{"formula": "BaRuTeO6", "sg": "P312", "xc": "DFT-r2SCAN", "zz component of the Ba electric-field-gradient tensor in its principal axis system [×10²¹ V/m²]": -10.2, "electric field gradient asymmetry η at the barium nucleus": 0.00, "magnitude of e²qQ/h at the Ba site [MHz]": 58.3, "highest Ba NQR frequency [MHz]": 29.1, "zz component of the Ru electric-field-gradient tensor in its principal axis system [×10²¹ V/m²]": -18.5, "electric field gradient asymmetry η at the ruthenium nucleus": 0.00}
{"formula": "monoclinic AgPd2S", "sg": "P21/c", "xc": "DFT-r2SCAN", "zz component of the Ag electric-field-gradient tensor in its principal axis system [×10²¹ V/m²]": -2.06, "electric field gradient asymmetry η at the silver nucleus": 0.39, "zz component of the S electric-field-gradient tensor in its principal axis system [×10²¹ V/m²]": 4.70, "electric field gradient asymmetry η at the sulfur nucleus": 0.50, "magnitude of e²qQ/h at the S site [MHz]": 7.89, "highest S NQR frequency [MHz]": 4.11}
{"formula": "RaZrO3", "sg": "Pm-3m", "xc": "DFT-r2SCAN", "zz component of the Ra electric-field-gradient tensor in its principal axis system [×10²¹ V/m²]": 0.00, "zz component of the Zr electric-field-gradient tensor in its principal axis system [×10²¹ V/m²]": 0.00, "zz component of the O electric-field-gradient tensor in its principal axis system [×10²¹ V/m²]": -0.23, "electric field gradient asymmetry η at the oxygen nucleus": 0.00, "magnitude of e²qQ/h at the O site [MHz]": 0.143, "highest O NQR frequency [MHz]": 0.043}
{"formula": "hexagonal SnTa4GeC2", "sg": "P-6m2", "xc": "DFT-r2SCAN", "zz component of the Sn electric-field-gradient tensor in its principal axis system [×10²¹ V/m²]": -21.8, "electric field gradient asymmetry η at the tin nucleus": 0.00, "zz component of the Ge electric-field-gradient tensor in its principal axis system [×10²¹ V/m²]": -11.2, "electric field gradient asymmetry η at the germanium nucleus": 0.00, "magnitude of e²qQ/h at the Ge site [MHz]": 53.0, "highest Ge NQR frequency [MHz]": 8.83}